{"formula": "wurtzite AlN", "sg": "No. 186", "case": "C_N–O_N, charge +1, spin 1/2, about C1 symmetry, nucleus: Al with 3 N at 1.86 to 1.89 Å and 1 C at 2.04 Å, 2.04 Å from the atom with the most spin", "xc": "PBEsol on HSE06 geometries", "quadrupole coupling constant C_Q(²⁷Al) [MHz]": 9.07, "Voronoi atomic spin population ρ [electrons]": 0.074}